DFT results

When the (110) surface of MnFe3Co [Imm2, no. 44] (4.0 Å film) is calculated with PBEsol (remark: doubtful), the surface energy per unit area is 2.79 J m-2.
When the (11-20) surface of BaVRuO6 [P312, no. 149] (10.2 Å film) is calculated with CHGNet 0.3.0 (machine-learned potential) (remark: not the ground state), the surface energy per unit area is 0.21 J m-2.
We ran r2SCAN on the (10-10) surface of AuCu2Sn3 [P-3m1, no. 164] (3.6 Å film) and found that its surface energy per unit area is 0.64 J m-2.
When the (010) surface of Co5PdNi6 [Cmmm, no. 65] (15.7 Å film) is calculated with r2SCAN, the surface energy per unit area is 2.54 J m-2.
When the (001) surface of FeAs4 [C2/m, no. 12] (13.9 Å film) is calculated with r2SCAN (remark: doubtful: it includes the strain energy of another functional's geometry), the surface energy per unit area is 1.36 J m-2.
We ran BEEF-vdW on the (010) surface of ScTiGe4 [Amm2] (9.3 Å film) (remark: doubtful: it includes the strain energy of another functional's geometry) and found that its surface energy per unit area is 1.45 J m-2.
We ran PBEsol on the (100) surface of La2ReO5 [I4/m, no. 87] (8.9 Å film) and found that its surface energy per unit area is 1.18 J m-2.
When the (010) surface of ordered In0.6Al0.4P0.6Sb0.4 [Cm, no. 8] (6.3 Å film) is calculated with r2SCAN, the surface energy per unit area is 0.66 J m-2.
We ran MACE-MPA-0 (machine-learned potential) on the (110) surface of MnCoCdSi [P4mm, no. 99] (7.8 Å film) and found that its surface energy per unit area is 1.24 J m-2.
We ran r2SCAN+SOC on the (11-20) surface of Zr4C2SbS [P-6m2, no. 187] (5.1 Å film) (remark: doubtful: it includes the strain energy of another functional's geometry) and found that its surface energy per unit area is 1.98 J m-2.
When the (100) surface of YMn2Ge2 [I4/mmm, no. 139] (7.8 Å film) is calculated with PBEsol, the surface energy per unit area is 1.97 J m-2.
When the (010) surface of Cd3Se2Te [Fdd2, no. 43] (19.8 Å film) is calculated with r2SCAN+D3(BJ)-ATM+SOC (remark: doubtful: it includes the strain energy of another functional's geometry), the surface energy per unit area is 0.39 J m-2.
When the (11-20) surface of CsTiO6I [P312] (10.4 Å film) is calculated with vdW-DF2 (remark: doubtful: it includes the strain energy of another functional's geometry), the surface energy per unit area is 0.53 J m-2.
We ran SevenNet-0 (machine-learned potential) on the (010) surface of Li2TaO3 [C2/m, no. 12] (4.4 Å film) and found that its surface energy per unit area is 1.73 J m-2.
We ran HSE06 on the (11-20) surface of RbLuO2 [P63/mmc] (6.8 Å film) and found that its surface energy per unit area is 0.85 J m-2.
When the (100) surface of LaAu3Al3 [Pmmn] (8.8 Å film) is calculated with PBEsol, the surface energy per unit area is 1.25 J m-2.